Simulation summary

compound & symmetry & case & functional & result \\
\hline
diamond cubic Si & Fd-3m & As on Si's site next to C on Si's site & HSE06 & (+/0) charge transition level above the VBM 0.66 eV; (+/0) charge transition level below the CBM 0.48 eV; (0/−) charge transition level above the VBM 0.90 eV; (0/−) charge transition level below the CBM 0.24 eV \\
monoclinic gallium(III) oxide & - & (Al$_{Ga}$ + Al$_{Ga}$) complex & r²SCAN & association energy for (Al$_{Ga}$-Al$_{Ga}$)[0] formed from Al$_{Ga}$[0] + Al$_{Ga}$[0] (positive means attraction) 0.00 eV \\